When ZnTi1.5O4 (alloy, spinel, Fd-3m) is measured, the density is 4.52 g/cm³ (X-ray density). With r2SCAN+rVV10, we obtain for hexagonal Zn2Ti3O8 (P6_3mc) a density of 4.77 g/cm³, an energy above competing phases of 37 meV/atom and a cohesive energy of 5.98 eV/atom.
With r2SCAN meta-GGA, we obtain for B2 TmIr a density of 15.87 g/cm³, an energy above competing phases of -42 meV/atom and a states at Fermi level of 0.25 per eV per atom.
With r2SCAN meta-GGA, we obtain for orthorhombic Ca4SnSiO4 (Pmn2_1) a density of 3.35 g/cm³, an energy above competing phases of 129 meV/atom and a cohesive energy of 5.24 eV/atom.
Experiment gives ZnV2O6 (C2) a density of 4350 kg/m³, or 4.35 g/cm³. Calculations on brannerite-type ZnV2O6 (C2/m) with r2SCAN meta-GGA yield a density of 4.36 g/cm³, an energy above competing phases of 5 meV/atom and a cohesive energy of 5.43 eV/atom.
Calculations on orthorhombic Ba5LaAu2Sc3O10 (Cmcm) with r2SCAN meta-GGA yield a density of 6.23 g/cm³ and a cohesive energy of 5.93 eV/atom.
Calculations on orthorhombic NbMo2Si6 (C222) with r2SCAN meta-GGA yield a density of 6.11 g/cm³, an energy above competing phases of 32 meV/atom, a cohesive energy of 5.54 eV/atom and a states at Fermi level of 0.25 per eV per atom.
With r2SCAN meta-GGA, we obtain for orthorhombic Ga4GeBiAs2 (Pmm2) a density of 5.94 g/cm³, an energy above competing phases of 67 meV/atom, a cohesive energy of 3.07 eV/atom and a states at Fermi level of 0.29 per eV per atom.
Calculations on tetragonal CsPd2Si2 (I4/mmm) with r2SCAN meta-GGA yield a density of 5.27 g/cm³, an energy above competing phases of 131 meV/atom, a cohesive energy of 3.99 eV/atom and a states at Fermi level of 0.42 per eV per atom.
With DFT (PBEsol), we obtain for trigonal Zr2SbN2 (P-3m1) a density of 6.67 g/cm³, an energy above competing phases of 178 meV/atom and a states at Fermi level of 0.32 per eV per atom.
With r2SCAN meta-GGA, we obtain for Ti3Si2N6 (R-3m) (no spin) a density of 4.24 g/cm³, a cohesive energy of 6.27 eV/atom and a states at Fermi level of 0.231 per eV per atom.
Calculations on chalcopyrite MgSiAs2 with r2SCAN meta-GGA yield a density of 3.59 g/cm³, an energy above competing phases of -21 meV/atom and a cohesive energy of 3.45 eV/atom.
With r2SCAN meta-GGA, we obtain for Hf3MoO9 (P-1) a density of 8.43 g/cm³, an energy above competing phases of 49 meV/atom and a cohesive energy of 7.09 eV/atom.